Computed values

At the rev-vdW-DF2 level, a single P adatom on the adsorbate-free W-terminated WC(0001) face (remark: the same calculation in r2SCAN+rVV10 missed its lab check on barriers) shows an adatom migration barrier for hopping in the most favourable direction of 0.698 eV.
According to r2SCAN on r2SCAN+rVV10 geometries, reacted trisilylamine (split into ClH8NSi3 (with Cl from the slab, with no bond to the surface) and H (on Ge)) on Si0.5Ge0.5(100)-(2×1), with one Cl on each dimer atom (coverage 0.82 per nm²) (remark: one random arrangement of the alloy; other products may be lower) has a vacuum-level shift upon adsorption (vs. the adsorbate-free surface) of -0.30 eV.
According to rev-vdW-DF2, an ordered monolayer of the alkyne C14H26 (R-C≡CH → RCC* + ½ H2, R = dodecyl) on clean Au(111) single-crystal surface (packing density 4.58 molecules/nm², 1 per supercell) (remark: not checked against measurements; without the herringbone reconstruction) has a per-molecule reaction energy ΔEr (from the uncoated surface and gaseous reactant, ΔEr < 0 favorable) of -0.74 eV, a ΔE_rxn per unit area (vs uncoated surface + gas, negative if exothermic) of -3.4 eV/nm² and a substrate workfunction (WF) before SAM deposition of 5.44 eV.
At the PBEsol on HSE06 geometries level, the Co_{Ti} defect in tetragonal strontium titanate (I4/mcm) (charge -1, spin 2, about C1 symmetry, nucleus: Ti with 6 O at 1.84 to 2.04 Å, 3.87 Å from the atom with the most spin, mean of 3 alike) (remark: not checked against measurements; the ground state is unsure; some of the distortion may be the host's own) shows a ⁴⁷Ti quadrupolar coupling constant of -10.1 MHz.
At the DFT-HSE06 level, the Re_{Ti} defect in rutile titanium dioxide shows a no-phonon line energy for hole trapping by the defect in charge state +2 of 2.00 eV, a lattice relaxation energy for hole capture by the +2 charge state of 1.02 eV, an average phonon energy for hole capture in charge state +2 of 77 meV, a lower bound on the Huang–Rhys factor S for hole capture in charge state +2 of 13.2, a classical barrier height Eb for nonradiative h⁺ capture at q = +2 of 0.23 eV and an emission maximum assuming radiative hole capture by a center of charge +2 of 0.98 eV.
According to rev-vdW-DF2, the dissociation of adsorbed N2H4 into adsorbed NH2NH and H on Mo(321) with 2.4 preadsorbed Cp ligands per nm² (slab area 1.67 × 10⁻¹⁴ cm² per cell) (remark: this method missed its lab check on clean surfaces' barriers; the layer has a lower arrangement that the search missed; the clean surface's cell may differ in width) has a ΔETS relative to the clean surface (gas-phase reference for both) of 0.18 eV.
At the RPBE on rescaled rev-vdW-DF2 geometries level, a layer of atomic O on the stepped Ir(211) surface (15.1 O atoms/nm²) (remark: the same calculation in rev-vdW-DF2 missed its lab check on pure metals) shows an integral adsorption energy per O atom relative to gaseous H2O − H2, negative if exothermic of 1.36 eV.
According to DFT-r2SCAN, the (Cl_{C}–Sc_{Si}) defect complex in 4H-silicon carbide (4H polytype, charge 0, on the C site with 4 Si at 1.89 Å and the Si site with 4 C at 1.88 to 1.89 Å, atom: Si with 3 C at 1.85 Å and 2 Si at 2.43 to 2.45 Å, 2.7 Å from the defect) has a ground-state partial charge on silicon from Bader analysis of 1.94 e and a change in Si Bader charge relative to the perfect crystal of -0.79 e.
At the DFT-HSE06 level, Ce on Al's site in InAl7N8 (Cm) (an ordered alloy, on the 2a site with 4 N neighbours at a mean 1.91 Å) (remark: not checked against measurements) shows a spectral width of the emission at T = 300 K (e⁻ capture, initial q = +1) of 0.60 eV.
According to DFT-r2SCAN, the (10-10) surface of ZnS (P63mc) (wurtzite structure, 19.8 Å slab, relaxed in the 1×1 cell, cut between atomic planes 2.20 Å apart, with Zn and S outermost on both sides, for the Zn atom 1.13 Å below the outermost atom) has an outward displacement from the ideal bulk position of 0.10 angstrom, a displacement parallel to the surface from the ideal bulk site of 0.05 angstrom, a QTAIM atomic charge of 0.94 e and a shortest Zn-S interatomic distance of 2.304 angstrom.
According to binary-encounter-Bethe (BEB) theory on Hartree-Fock orbitals with an ωB97M-V threshold, gaseous SnMe3(OAc) (name: (acetato)trimethyltin) (remark: this method missed its lab check) has a maximum total ionisation cross section by electron impact of 19.3 Å².
According to HSE06 on r2SCAN geometries, a Zn atom (bonded to 4 O; 2.59 Å from the defect) at interstitial H (charge -1; as H on metal; nearest metals Zn at 1.7 Å, Zn at 1.7 Å, Zn at 2.1 Å, Zn at 2.6 Å and In at 3.1 Å) in amorphous indium zinc oxide with an atomic In:Zn ratio of 1:5 (remark: such values missed their lab check; a learned potential made the glass; usually not the lowest form at this charge) has a ⁶⁷Zn quadrupolar coupling constant C_Q of 14.0 MHz.
According to DFT-r2SCAN, the Bi_{In} defect in zinc-blende indium phosphide (minimum-energy configuration at every charge state) has a relaxation volume in charge state 0 of 15.4 Å³, a strain derivative of the formation energy in charge state 0 under tensile biaxial strain in the (001) plane of -59 meV/% and a dE_f/dε (uniaxial stress ∥ [110], tensile ε > 0, q = 0) of -30 meV/%.
At the r2SCAN with a full core hole level, an O atom (neighbours Ga at 1.91 Å (which has 5 O), In at 2.06 Å (6 O), In at 2.14 Å (6 O)) in amorphous indium gallium oxide with an atomic In:Ga ratio of 2:1 (quenched sample no. 7, free of defects, convolved with a 1 eV broadening function, energies calibrated on the observed peak of ZnO) (remark: such values missed their lab check; a learned potential made the glass) shows an O K-edge absorption onset at a cross section of 0.25 Mb of 531.78 eV, a center of gravity of the O K-edge absorption from 528 to 548 eV of 538.45 eV, an O K-edge XANES peak energy (peak 1 of 4) of 533.8 eV, a position of the 2nd of 4 oxygen K-edge absorption peaks of 535.7 eV, an energy of the 3rd of 4 absorption maxima at the oxygen K edge of 538.6 eV and a 4th peak energy in O K-XANES (of 4 peaks) of 540.2 eV.
At the r2SCAN+rVV10//rev-vdW-DF2 level, Co(CH2CHCH2)(CO)3_ad on the CoSi(100) facet terminated by both Co and Si and already bearing CH2CHCH2 at a surface density of 2.6 nm⁻² (slab area 1.56 × 10⁻¹⁴ cm² per cell) (remark: the same calculation in rev-vdW-DF2 missed its lab check on clean surfaces; the slab's lower magnetic state isn't used) shows a chemisorption or physisorption energy (negative if bound) of -1.93 eV.
At the harmonic transition-state theory on optB88-vdW//rev-vdW-DF2 level, the ring cyclo[C(CH3)(SiI3)CHCHCHCH] going to MeCp plus SiI3, all adsorbed, on the Sc/Si-terminated ScSi(010) facet (axes c < a < b) (remark: the same calculation in rev-vdW-DF2 missed its lab check on barriers; it probably has a faster way to split; only an estimate, as no saddle converged; a reactant or product has no intact minimum) shows a log10 of the reverse rate constant in s⁻¹ at 300 °C, per site at unit coverages of -17.0.
According to r2SCAN+rVV10, the reaction F(g) → F(surface) on (100) face of cubic TaN carrying 15.6 adsorbed fluorine atoms per nm², with no adsorbates beforehand (periodic surface cell, 0.77 nm² in area) (remark: not checked against measurements; a rebuilt layer, which a real surface needn't reach; r2SCAN+rVV10's magnetism here may be an artefact; the slab may be too thin; the starting surface has a lower form) has an integral reaction energy at this coverage, averaged from zero coverage of -5.54 eV.
According to LAK on r2SCAN geometries, a Zn atom (bonded to 5 O at 1.94 to 2.22 Å) in a-In–Ga–Zn–O with cation ratio In:Ga:Zn = 1:3:6 (undefected host, quenched structure no. 7) (remark: such values missed their lab check; a learned potential made the glass) has a ⁶⁷Zn quadrupolar coupling constant C_Q of -16.7 MHz.
According to r2SCAN+rVV10, the etch reaction NiF2(s) + 2 HI(g) → NiI2(g) + 2 HF(g) of bulk NiF2 (P42/mnm) has an overall reaction energy per atom removed of 1.89 eV.
According to B3LYP-D4/C-PCM, the third transition state in the aqueous cleavage of the Si-Si bond of Si(SiH3)(OH)2-SiH3 (a cluster model of silicon) by OH⁻ (no further explicit waters, etchant at 1 mol/L, associative path; at this point: H transfer) has a d(Si–Si) for the bond to the leaving group of 4.110 angstrom and an imaginary frequency magnitude of 1133 cm-1.
At the optB86b-vdW on r2SCAN geometries level, vacancy-mediated migration of tin in tetragonal TiTaN2 (I41/amd) (ordered alloy, substitutional on the N site, paired with a N vacancy) (remark: not checked against measurements; activation energies built on it missed their lab check) shows a migration barrier Em (∥ [010]) of 2.47 eV, an upper bound on the barrier to 3D long-range migration, Em of 2.55 eV and a highest transition-state energy among the impurity hops, referenced to the ground-state impurity–vacancy complex of 1.19 eV.
According to r2SCAN+rVV10, the band of the umbrella of CH3 bonded to C (2 modes per cell) at the reacting site after the step AlMe2(OiPr) → AlMe(OiPr)* + Me* on bare Ru(0001) (1.0 nm² cell) (remark: not checked against measurements; the product may have lower forms) has an IR intensity per cell from the dynamic dipole normal to the surface of 8.5 km/mol.
According to RPBE on r2SCAN+rVV10 geometries, a short-circuited Cr(001)/PbZr0.5Ti0.5O3(001)/Cr(001) capacitor with a tetragonal P4mm film (17 cation planes thick, ending in PbO, ordered alloy, bcc Cr strained to fit the film, abrupt single-domain model) (remark: the same calculation in HSE06 missed its lab check; sensitive to spin; a band edge is near the Fermi level in r2SCAN+rVV10, so carriers may spill into the film; electrons in the film probably pin an interface's barrier) has an electron barrier Φe at the interface with negative bound polarization charge of 0.12 eV, an electron injection barrier at the electrode to which the polarization points of 0.23 eV, a hole Schottky barrier height with polarization pointing away from the interface of 2.37 eV and a hole barrier height for polarization directed toward the interface of 2.26 eV.
At the DFT-r2SCAN level, the (F_{O}–V_{O}) defect complex in sapphire (alumina) (net spin moment: 1 μB for charge 0, 0 μB for charge -1) (remark: such energies were too low in their lab check) shows a Franck-Condon photoionization energy for electron release from charge -1 of 2.08 eV and a vertical PL energy, valence band hole captured by the defect at q = -1 of 5.07 eV.
At the r2SCAN on r2SCAN+rVV10 geometries level, the reaction Si-O + H2 → Si-H + H-O of one molecule with one Si-O bond in amorphous SiO2 structure of typical density obtained via bond-switching moves (attack at the Si of one SiO4 unit, 1.64 Å bond picked for low final-state energy, leaving O shared by 2 Si with a bridging angle of 143°) (remark: not checked against measurements; the glass is a bond-switching model) shows an encounter complex energy relative to the infinitely separated molecule and glass of -0.04 eV.
According to HSE06 on r2SCAN geometries, an In atom (neighbours O at 2.08, 2.09, 2.22 and 2.27 Å; nearest metal Zn at 2.97 Å; 1.92 Å from the defect) with the most spin in its sphere at an O vacancy with one H 3.9 Å away (charge 0; as H on metal; the missing O was bonded to 1 In and 3 Zn; the metals nearest to the vacant site are In at 1.9 Å, Zn at 1.9 Å, In at 2.4 Å, In at 2.6 Å and Zn at 3.2 Å) in amorphous indium zinc oxide with an atomic In:Zn ratio of 1:2 (remark: not checked against measurements; a learned potential made the glass; it may ionize in a larger cell; this method's Ga and In couplings were 30 to 70% too small in two measured radicals; the isotropic part lacks core polarization; this form is never the stable one in HSE06) has an isotropic hyperfine constant A_iso of ¹¹⁵In of 1998 MHz, a weakest principal hyperfine coupling to the indium-115 nucleus of 1942 MHz, a second-strongest principal hyperfine coupling to the indium-115 nucleus of 1950 MHz and a largest-magnitude principal value of the ¹¹⁵In hyperfine tensor of 2102 MHz.
According to rev-vdW-DF2, the reaction cyclo[CH2CH2CH2CH2CH]* → cyclo[CH2CH2CH2CHCH]* + H* on Al-terminated Ni2Al3(10-11) (remark: this method missed its lab check) has an activation energy from the adsorbed reactant of 1.07 eV.
At the B2GP-PLYP-D3(BJ)//ωB97X-D3(BJ) level, the gas-phase dissociative electron attachment e⁻ + Mg(SiMe3)Cl → Mg(SiMe3) + Cl⁻ (remark: not checked against measurements) shows a thermochemical reaction threshold ΔE(0 K) of 1.31 eV.
According to r2SCAN ΔSCF on r2SCAN+rVV10 geometries, a surface O atom (bonded to H and 3 La; donating an H bond to S; 0.7 Å below the adsorbate-free surface's top heavy atom) beside reacted H2S (split into SH (on La) and H (on O)) on hexagonal La2O3(0001) hydroxylated to 10.0 OH groups/nm² (areal coverage of 0.83 per square nanometer) (remark: its lab check passed, but had no case like this; one of several forms of this termination; the surface is metastable, as it has a lower form; other products may be lower; a little less sure, as it converged slowly) has an O 1s BE (vs. E_vac of the adsorbate-free surface, one-point calibration to experiment) of 534.11 eV.
At the r2SCAN with HSE06 band edges level, the Se_{O} defect in Aurivillius-phase strontium bismuth tantalate (Cmc21) (at the 8b Wyckoff position, CN = 1 (Ta), d_avg = 1.89 Å, growth conditions most favourable for incorporation, Δμ(Se) = 0 eV, Δμ(O) = -1.52 eV, zero = pure element) (remark: an unsure finite-size correction; not checked against measurements) shows a formation energy at the VBM for charge state +6 of -10.34 eV.
At the DFT-PBEsol level, planar-constrained hexagonal h-Zn0.67Mg0.33O doped with La on 8.33% of cation sites and charge-balanced by 4.17% cation vacancies (unstressed, disorder represented by a single Zn26Mg16La4O48 quasirandom cell) (remark: not checked against measurements) shows a cell parameter a of 3.518 angstrom and a lattice constant c of 4.400 angstrom.
According to LAK on r2SCAN geometries, an O atom (bonded to 1 In and 2 Ga; 2.95 Å from the defect) at an O vacancy (charge 0; the missing O was bonded to 1 In and 2 Ga; nearest metals In at 1.4 Å, Ga at 1.5 Å, Ga at 2.5 Å, In at 3.4 Å and Ga at 3.6 Å) in amorphous indium gallium oxide with an atomic In:Ga ratio of 1:5 (remark: such values missed their lab check; a learned potential made the glass) has a ¹⁷O quadrupole coupling C_Q (eQV_zz/h) of 5.06 MHz.